Q: What does HSE06 give for Sn on Ga's site next to interstitial F in InGaZnO4 [P2/m] (Ga and Zn ordered in rows, charge +1, spin 1/2, about Cs symmetry, nucleus: O with 1 Ga at 1.90 Å and 2 Zn at 1.99 Å, 2.22 Å from the atom with the most spin)?
A: The integrated p spin density inside the atomic PAW sphere is 0.377 electrons.

Task: estimate the HSE06 result for V$_{\mathrm{O}}$ in alpha-quartz SiO$_2$ [P3$_2$21] (charge +1, spin 1/2, about C1 symmetry, nucleus: O with 2 Si at 1.61 to 1.62 Å, 1.62 Å from the atom with the most spin, the 3rd highest in isotropic coupling's size of 3 such) (remark: this charge is never the stable one).
Answer: integrated p spin density inside the atomic PAW sphere 0.055 electrons

Q: What does HSE06 give for As on Hf's site in monoclinic HfO2 [P21/c] (charge 0, spin 1/2, about C1 symmetry, nucleus: O with 1 As at 1.81 Å and 2 Hf at 2.12 to 2.14 Å, 1.81 Å from the atom with the most spin) (remark: this charge is never the stable one)?
A: The integrated p spin density inside the atomic PAW sphere is 0.044 electrons.

Task: estimate the HSE06 result for C$_{\mathrm{i}}$ in β-Si$_3$N$_4$ (charge +3, spin 1/2, about Cs symmetry, nucleus: N with 1 C at 1.41 Å and 2 Si at 1.73 Å, 1.41 Å from the atom with the most spin).
Answer: integrated p spin density inside the atomic PAW sphere 0.083 electrons

Q: What does HSE06 give for the H$_{\mathrm{i}}$-O$_{\mathrm{i}}$ associate in m-ZrO$_2$ (charge 0, spin 1/2, about C1 symmetry, nucleus: O with 1 H at 0.97 Å and 3 Zr at 2.28 to 2.40 Å, part of the defect, 2.04 Å from the atom with the most spin) (remark: this charge is never the stable one)?
A: The integrated p spin density inside the atomic PAW sphere is 0.215 electrons.

Q: What does HSE06 give for the F$_{\mathrm{O}}$-V$_{\mathrm{Al}}$ associate in alpha-Al$_2$O$_3$ [R$\bar{3}$c] (charge 0, spin 1, about C1 symmetry, nucleus: O with 4 Al at 1.86 to 2.07 Å, 2.29 Å from the atom with the most spin)?
A: The integrated p spin density inside the atomic PAW sphere is 0.124 electrons.

Task: estimate the HSE06 result for the V$_{\mathrm{B}}$-H$_{\mathrm{i}}$ associate in h-BN [P6$_3$/mmc] (at the measured lattice, charge -1, spin 1/2, about C2v symmetry, nucleus: N with 3 B at 1.44 to 1.48 Å, 2.46 Å from the atom with the most spin, mean of 2 alike).
Answer: integrated p spin density inside the atomic PAW sphere 0.017 electrons

Q: What does HSE06 give for P$_{\mathrm{Si}}$ in sinoite (Si$_2$N$_2$O) (charge -2, spin 1/2, about C1 symmetry, nucleus: N with 2 Si at 1.72 Å and 1 P at 1.76 Å, 1.76 Å from the atom with the most spin) (remark: this charge is never the stable one)?
A: The integrated p spin density inside the atomic PAW sphere is 0.027 electrons.

Q: What does HSE06 give for Si on In's site next to interstitial O in bixbyite In2O3 [Ia-3] (charge 0, spin 1/2, on the In site with 6 O at a mean 2.19 Å, about C1 symmetry, nucleus: O with 4 In at 2.14 to 2.28 Å, 2.6 Å from the atom with the most spin) (remark: this charge is never the stable one)?
A: The integrated p spin density inside the atomic PAW sphere is 0.024 electrons.

Task: estimate the HSE06 result for Fe on Sn's site in rutile SnO2 [P42/mnm] (charge 0, spin 2, about D2h symmetry, nucleus: O with 3 Sn at 2.05 to 2.07 Å, 4.69 Å from the atom with the most spin, mean of 2 alike).
Answer: integrated p spin density inside the atomic PAW sphere 0.006 electrons

Task: estimate the HSE06 result for the N$_{\mathrm{O}}$-V$_{\mathrm{Zn}}$ associate in wurtzite ZnO [P6$_3$mc] (charge 0, spin 1/2, about C1 symmetry, nucleus: O with 4 Zn at 1.96 to 2.02 Å, 3.0 Å from the atom with the most spin) (remark: this charge is never the stable one).
Answer: integrated p spin density inside the atomic PAW sphere 0.014 electrons

Q: What does HSE06 give for Fe$_{\mathrm{Ti}}$ in anatase (TiO$_2$) (charge +2, spin 2, about Cs symmetry, nucleus: O with 3 Ti at 1.91 to 2.00 Å, 4.28 Å from the atom with the most spin, mean of 2 alike) (remark: a lower, rearranged state exists)?
A: The integrated p spin density inside the atomic PAW sphere is 0.025 electrons.